Ti2AlC in P63/mmc, Li migration by the vacancy mechanism, on Al's site, paired with a vacancy of Al | optB86b-vdW on r2SCAN geometries (remark: not checked against measurements; a structure wasn't relaxed in its final electronic state; activation energies built on it missed their lab check) | migration energy in the (001) plane 0.75 eV | energy of the highest solute–vacancy exchange transition state above the lowest-energy solute–vacancy pair 0.45 eV